{"formula": "CuAl2", "sg": "I4/mcm", "case": "free-standing 0.57 nm thick (110) film, 5 atomic layers, both faces Al-terminated and cut 1.35 Å above the next Al layer, with 4.9 N atoms/nm² adsorbed in an ordered layer on the top face", "xc": "RPBE on rescaled r2SCAN geometries", "remark": "not checked against measurements", "adsorption energy per N atom (against ½ N2, negative if bound, without zero-point energy) [eV]": -0.53}